DFT results

NiAl (Pm$\bar{3}$m, #221), one I atom captured by the Ni monovacancy, 8 Al and 6 Ni around the iodine atom
functional: PBEsol on rescaled r2SCAN geometries
remark: not checked against measurements; the lowest interstitial has a host atom off its site, which may take a high barrier to reach; the small cell strains the interstitial, raising its energy
interstitial I–vacancy binding energy without zero-point correction (positive = attractive): 4.07 eV
trapping energy of interstitial iodine at the vacancy (positive if trapping is favourable, including r2SCAN zero-point energy): 4.07 eV

TiAl$_3$ (I4/mmm, #139), one I atom captured by the Ti monovacancy, I with 3 Ti and 9 Al neighbors, one Al leaving its site to form the antisite Al_Ti
functional: r2SCAN
remark: not checked against measurements; the lowest interstitial has a host atom off its site, which may take a high barrier to reach; a lower, broken-up form of the interstitial isn't counted
interstitial I–vacancy binding energy without zero-point correction (positive = attractive): 3.16 eV
E$_b$ of interstitial I to the vacancy (with ZPE, E$_b$ > 0 for attraction): 3.16 eV